Computed values

PdZr6Cl15 (space group Im-3m) by r²SCAN+rVV10 -> states at the Fermi level per eV per atom of its element (Pd 4d) 0.98, states at the Fermi level per eV per atom of its element (Zr 4d) 1.35, states at the Fermi level per eV per atom of its element (Cl 3p) 0.048
Mo9Tl2S11 (space group R-3, no. 148) by DFT-r2SCAN -> states at the Fermi level per eV per atom of its element (Tl 6s) 0.022, states at the Fermi level per eV per atom of its element (Tl 6p) 0.052, states at the Fermi level per eV per atom of its element (Mo 4d) 0.61, states at the Fermi level per eV per atom of its element (S 3p) 0.22
SrCa2Mg2In2 (space group R-3m) by DFT-r2SCAN -> states at the Fermi level per eV per atom of its element (Sr 4d) 0.22, states at the Fermi level per eV per atom of its element (Ca 3d) 0.31, states at the Fermi level per eV per atom of its element (In 5s) 0.003, states at the Fermi level per eV per atom of its element (In 5p) 0.26
RhHfSi2 (space group Cmcm, no. 63) by DFT-r2SCAN -> states at the Fermi level per eV per atom of its element (Hf 5d) 0.81, states at the Fermi level per eV per atom of its element (Rh 4d) 0.41, states at the Fermi level per eV per atom of its element (Si 3p) 0.22
Ni2CaSiP (space group P4/nmm, no. 129) by DFT-r2SCAN -> states at the Fermi level per eV per atom of its element (Ca 3d) 0.31, states at the Fermi level per eV per atom of its element (Ni 3d) 0.65, states at the Fermi level per eV per atom of its element (Si 3p) 0.27, states at the Fermi level per eV per atom of its element (P 3p) 0.49
CuY2As2 (space group P63/mmc, no. 194) by DFT-r2SCAN -> states at the Fermi level per eV per atom of its element (Y 4d) 0.65, states at the Fermi level per eV per atom of its element (Cu 3d) 0.045, states at the Fermi level per eV per atom of its element (As 4s) 0.002, states at the Fermi level per eV per atom of its element (As 4p) 0.048
MnCu2Cl5 (space group Cm, no. 8) by r²SCAN+U+rVV10 -> states at the Fermi level per eV per atom of its element (Cu 3d) 0.091, states at the Fermi level per eV per atom of its element (Mn 3d) 0.001, states at the Fermi level per eV per atom of its element (Cl 3p) 0.016
Cu4Ho3Si4 (space group Immm, no. 71) by DFT-r2SCAN -> states at the Fermi level per eV per atom of its element (Ho 5d) 0.33, states at the Fermi level per eV per atom of its element (Cu 3d) 0.084, states at the Fermi level per eV per atom of its element (Si 3p) 0.17
Zn5Co6V (space group Cmmm, no. 65) by DFT-r2SCAN -> states at the Fermi level per eV per atom of its element (V 3d) 0.33, states at the Fermi level per eV per atom of its element (Co 3d) 0.69, states at the Fermi level per eV per atom of its element (Zn 3d) 0.022
AlGaIrRh (space group F-43m, no. 216) by DFT-r2SCAN -> states at the Fermi level per eV per atom of its element (Rh 4d) 0.59, states at the Fermi level per eV per atom of its element (Ir 5d) 0.42, states at the Fermi level per eV per atom of its element (Ga 4s) 0.014, states at the Fermi level per eV per atom of its element (Ga 4p) 0.13, states at the Fermi level per eV per atom of its element (Al 3p) 0.12
Ga4RuNi3Y2 (space group P-4m2, no. 115) by DFT-r2SCAN -> states at the Fermi level per eV per atom of its element (Y 4d) 0.65, states at the Fermi level per eV per atom of its element (Ni 3d) 0.41, states at the Fermi level per eV per atom of its element (Ru 4d) 0.51, states at the Fermi level per eV per atom of its element (Ga 4s) 0.037, states at the Fermi level per eV per atom of its element (Ga 4p) 0.36
Ga2ZnTi9 (space group P4/mmm, no. 123) by DFT-r2SCAN -> states at the Fermi level per eV per atom of its element (Ti 3d) 1.01, states at the Fermi level per eV per atom of its element (Zn 3d) 0.019, states at the Fermi level per eV per atom of its element (Ga 4s) 0.011, states at the Fermi level per eV per atom of its element (Ga 4p) 0.16
ordered VTe1.5Se0.5 (space group Pm, no. 6) by r²SCAN+rVV10 -> states at the Fermi level per eV per atom of its element (V 3d) 0.80, states at the Fermi level per eV per atom of its element (Te 5s) 0.007, states at the Fermi level per eV per atom of its element (Te 5p) 0.27, states at the Fermi level per eV per atom of its element (Se 4p) 0.16
Ni2MgSc (space group P4/mmm, no. 123) by DFT-r2SCAN -> states at the Fermi level per eV per atom of its element (Sc 3d) 0.48, states at the Fermi level per eV per atom of its element (Ni 3d) 0.51
HfNbN (space group P4/nmm) by DFT-r2SCAN -> states at the Fermi level per eV per atom of its element (Hf 5d) 0.42, states at the Fermi level per eV per atom of its element (Nb 4d) 0.81, states at the Fermi level per eV per atom of its element (N 2p) 0.13
Zn7Co5Ca (space group Imm2, no. 44) by DFT-r2SCAN -> states at the Fermi level per eV per atom of its element (Ca 3d) 0.31, states at the Fermi level per eV per atom of its element (Co 3d) 0.27, states at the Fermi level per eV per atom of its element (Zn 3d) 0.006
Tb4Sb3 (space group I-43d, no. 220) by r²SCAN+rVV10 -> states at the Fermi level per eV per atom of its element (Tb 5d) 1.36, states at the Fermi level per eV per atom of its element (Sb 5s) 0.009, states at the Fermi level per eV per atom of its element (Sb 5p) 0.15
Ba6PdPtIn (space group P312) by DFT-r2SCAN -> states at the Fermi level per eV per atom of its element (Ba 5d) 0.60, states at the Fermi level per eV per atom of its element (Pd 4d) 0.034, states at the Fermi level per eV per atom of its element (Pt 5d) 0.037, states at the Fermi level per eV per atom of its element (In 5s) 0.043, states at the Fermi level per eV per atom of its element (In 5p) 0.72
AuCuPdLa (space group R3m, no. 160) by DFT-r2SCAN -> states at the Fermi level per eV per atom of its element (La 5d) 0.57, states at the Fermi level per eV per atom of its element (La 4f) 0.057, states at the Fermi level per eV per atom of its element (Pd 4d) 0.12, states at the Fermi level per eV per atom of its element (Cu 3d) 0.093, states at the Fermi level per eV per atom of its element (Au 5d) 0.053
Ga5IrZr3 (space group P-62m, no. 189) by DFT-r2SCAN -> states at the Fermi level per eV per atom of its element (Zr 4d) 0.69, states at the Fermi level per eV per atom of its element (Ir 5d) 0.22, states at the Fermi level per eV per atom of its element (Ga 4s) 0.009, states at the Fermi level per eV per atom of its element (Ga 4p) 0.099
La8As3PTe4 (space group R-3m) by r²SCAN+rVV10 -> states at the Fermi level per eV per atom of its element (Te 5p) 0.072
Ga3RhNi2Hf3 (space group P-62m, no. 189) by DFT-r2SCAN -> states at the Fermi level per eV per atom of its element (Hf 5d) 0.49, states at the Fermi level per eV per atom of its element (Ni 3d) 0.28, states at the Fermi level per eV per atom of its element (Rh 4d) 0.40, states at the Fermi level per eV per atom of its element (Ga 4s) 0.011, states at the Fermi level per eV per atom of its element (Ga 4p) 0.23
Au4Cu2Ca3 (space group C2/m, no. 12) by DFT-r2SCAN -> states at the Fermi level per eV per atom of its element (Ca 3d) 0.28, states at the Fermi level per eV per atom of its element (Cu 3d) 0.067, states at the Fermi level per eV per atom of its element (Au 5d) 0.045
SnNi2As (space group Pmmn, no. 59) by DFT-r2SCAN -> states at the Fermi level per eV per atom of its element (Ni 3d) 0.75, states at the Fermi level per eV per atom of its element (Sn 5s) 0.063, states at the Fermi level per eV per atom of its element (Sn 5p) 0.33, states at the Fermi level per eV per atom of its element (As 4s) 0.062, states at the Fermi level per eV per atom of its element (As 4p) 0.43